Computed values

Sr(La)-Ca(La) in rhombohedral perovskite LaAlO3 was studied in HSE06 hybrid DFT, where its binding energy (positive if they attract) (Fermi level at mid-gap) equals -0.15 eV and its binding energy (positive if they attract) (Fermi level at the conduction band's bottom) equals -0.15 eV.